First-principles data

| Compound | Symmetry | Theory | Result |
|---|---|---|---|
| KTl2AcBr6 | P2_1/c, No. 14 | r2SCAN+rVV10 | K-site Vzz 0.91 ×10²¹ V/m²; potassium electric field gradient (EFG) asymmetry parameter 0.15; absolute value of eQV_zz/h at the potassium nucleus 1.33 MHz; highest NQR transition frequency for K 0.667 MHz; Tl-site Vzz 5.79 ×10²¹ V/m²; thallium electric field gradient (EFG) asymmetry parameter 0.62 |
| SrAg3Ga3 | R-3m, No. 166 | DFT (r2SCAN) | Ga-site Vzz -2.59 ×10²¹ V/m²; gallium electric field gradient (EFG) asymmetry parameter 0.82; absolute value of eQV_zz/h at the gallium nucleus 10.7 MHz; highest NQR transition frequency for Ga 5.92 MHz |
| C6H14ClNO3Zn | P-1, No. 2 | r2SCAN+rVV10 | N-site Vzz -9.17 ×10²¹ V/m²; nitrogen electric field gradient (EFG) asymmetry parameter 0.01; absolute value of eQV_zz/h at the nitrogen nucleus 4.53 MHz; highest NQR transition frequency for N 3.41 MHz; Zn-site Vzz -5.40 ×10²¹ V/m²; zinc electric field gradient (EFG) asymmetry parameter 0.33 |
| CaIrF6 | R-3, No. 148 | DFT (r2SCAN) | Ca-site Vzz -0.68 ×10²¹ V/m²; calcium electric field gradient (EFG) asymmetry parameter 0.00; absolute value of eQV_zz/h at the calcium nucleus 0.675 MHz; highest NQR transition frequency for Ca 0.145 MHz; F-site Vzz 16.8 ×10²¹ V/m²; fluorine electric field gradient (EFG) asymmetry parameter 0.19 |
| TaW7 | P4/mmm, No. 123 | DFT (r2SCAN) | Ta-site Vzz 1.28 ×10²¹ V/m²; tantalum electric field gradient (EFG) asymmetry parameter 0.00; absolute value of eQV_zz/h at the tantalum nucleus 97.8 MHz; highest NQR transition frequency for Ta 21.0 MHz |
| RhPt7 | Fm-3m | DFT (r2SCAN) | Rh-site Vzz 0.00 ×10²¹ V/m² |
| Rb2MgZn3F12 | R-3m | DFT (r2SCAN) | Rb-site Vzz 0.04 ×10²¹ V/m²; rubidium electric field gradient (EFG) asymmetry parameter 0.00; absolute value of eQV_zz/h at the rubidium nucleus 0.136 MHz; highest NQR transition frequency for Rb 0.068 MHz; Mg-site Vzz 0.61 ×10²¹ V/m²; magnesium electric field gradient (EFG) asymmetry parameter 0.00 |
| Rb3Bi2InS6 | C2/m, No. 12 | r2SCAN+rVV10 | Bi-site Vzz 1.80 ×10²¹ V/m²; bismuth electric field gradient (EFG) asymmetry parameter 0.02; absolute value of eQV_zz/h at the bismuth nucleus 18.4 MHz; highest NQR transition frequency for Bi 3.06 MHz; In-site Vzz 1.70 ×10²¹ V/m²; indium electric field gradient (EFG) asymmetry parameter 0.39 |